First-principles data

DFT (r2SCAN) predicts that the U-Ir-Be compound UIr$_{2}$Be$_{2}$ in #139 has a formation energy per atom of -0.62 eV atom⁻¹.
DFT (r2SCAN) predicts that Br1 C1 La1 O4 in #38 has a formation energy per atom of -1.94 eV atom⁻¹.
r2SCAN+rVV10 gives the barium phosphide BaP$_{4}$ in #137 a formation energy per atom of -0.58 eV atom⁻¹.
DFT-PBE predicts that the silver calcium titanium oxide Ag$_{2}$CaTiO$_{4}$ in #58 has a formation energy per atom of -1.94 eV atom⁻¹.
r2SCAN+rVV10 predicts that α-gallium fluoride has a formation energy per atom of -2.94 eV atom⁻¹. When it is measured, the formation enthalpy is -1163 kJ/mol, or -3.0134 eV/atom (hexagonal).
r2SCAN+rVV10 gives Gd1 I2 O4 Re1 in #119 a formation energy per atom of -1.96 eV atom⁻¹.
r2SCAN+D4 gives the bismuth iridium bromide BiIrBr in #164 a formation energy per atom of 0.02 eV atom⁻¹.
DFT (r2SCAN) predicts that low-cristobalite gallium phosphate has a formation energy per atom of -2.31 eV atom⁻¹. Experiment gives GaPO4 (trigonal, P3121) a formation enthalpy of -1413 kJ/mol.